Calculated properties

[PBEsol] (100)-oriented ordered Sc0.6Al0.4N surface in C2/m, 8.8 Å thin film: ionization potential = 4.02 eV
[r2SCAN] CdV2O6 (cadmium metavanadate) in C2/m, (010)-oriented surface, 5.4 Å thin film: ionization potential = 7.88 eV
[r2SCAN] (10-10)-oriented wurtzite mercuric telluride surface in P6_3mc, 8.0 Å thin film: ionization potential = 5.11 eV [lab value: HgTe (F-43m): ionisation energy = 5.5 eV (photoelectric threshold)]
[PBE0@PBE] NaNbO3 (sodium niobium oxide) in R3c, (11-20)-oriented surface, 5.4 Å thin film: ionization potential = 7.17 eV
[r2SCAN] Si4H, freestanding sheet, F-terminated in place of the outermost H: ionization potential = 6.74 eV
[PBEsol] ZrO2 in P42/nmc, (100) surface, 9.1 Å film: ionization potential = 5.10 eV
[PBEsol+D3(BJ)] (100)-oriented BiSbSe3 surface in Pnma, 5.8 Å thin film: ionization potential = 5.29 eV
[PBEsol] In3GaN4 in Cm, (010) surface, 5.2 Å film: ionization potential = 5.31 eV
[LDA] Ga4N3Cl3 in Cm, sheet, 2 layers (remark: doubtful): ionization potential = 6.96 eV
[PBEsol] β-Si3N4 in P63/m, (0001) surface, 7.3 Å film: ionization potential = 5.82 eV
[PBE] MgI2 (magnesium iodide), chlorine incorporated on the iodine sublattice (ClI) in a sheet, substituted fraction x = 1/24: ionization potential = 6.46 eV
[PBE+D3(BJ)] ZrSSe in P3m1, sheet, 2 layers (remark: doubtful): ionization potential = 5.78 eV
[HSE06@PBE] (11-20)-oriented alpha-lithium gallium oxide surface, 7.2 Å thin film: ionization potential = 7.07 eV
[r2SCAN] FeS2 (iron(II) disulfide), slab model of the (001) surface, approx. thickness 8 Å, Te instead of the outermost S: ionization potential = 4.59 eV
[HSE06@PBE] CaHF (calcium hydride fluoride) in F-43m, (110)-oriented surface, 9.7 Å thin film: ionization potential = 5.65 eV
[PBEsol] (11-20)-oriented Cd2HgSeTe2 surface in P3m1, 4.5 Å thin film: ionization potential = 5.36 eV
[r2SCAN] W2MoS4Se2, sheet: ionization potential = 5.77 eV
[LAK] (11-20)-oriented ordered Cd0.5Hg0.5S surface in R3m, 8.4 Å thin film: ionization potential = 6.17 eV
[r2SCAN+D3(BJ)] beta-zirconium nitride chloride, freestanding sheet, number of layers: 2: ionization potential = 6.85 eV
[r2SCAN+rVV10] BiSbSeTe2 in P2_1/m, freestanding sheet, number of layers: 3: ionization potential = 5.05 eV
[r2SCAN] ZrTiSnSe6, freestanding sheet: ionization potential = 5.87 eV
[rSCAN] (0001)-oriented 2H-germanium surface, H-capped slab of thickness 16.5 Å: ionization potential = 4.33 eV
[PBEsol] HgZnS2 in P3m1, (11-20) surface, 5.9 Å film: ionization potential = 5.99 eV
[PW91] (001)-oriented pyrite-type zinc disulfide surface, 12.0 Å thin film: ionization potential = 5.19 eV